First-principles data

At the HSE level, AsBa₂F₂SbZn₂ (No. 99) shows a calculated Eg^dir of 0.52 eV, a calculated band-gap energy (incl. SOC) of 0.33 eV and a calculated direct gap Eg,dir with spin-orbit coupling included of 0.33 eV.

According to HSE, Ag7Zr6F31 (R-3) has a calculated energy band gap of 4.87 eV.

At the r²SCAN level, Ag₅Mg₇Sr (No. 44) shows a shear modulus of elasticity of 21.8 GPa, a modulus of elasticity in tension of 57.6 GPa, a Poisson coefficient of 0.32, a density ρ of 4.83 g/cm^3, a bulk modulus of 54.5 GPa and a universal anisotropic index of 1.3.

At the r2SCAN+rVV10 level, Ba₂Cl₇Sc (No. 4) shows an average QTAIM atomic volume of Ba of 26.6 Å3, an average QTAIM atomic volume of Sc of 9.5 Å3 and an average QTAIM atomic volume of Cl of 30.3 Å3.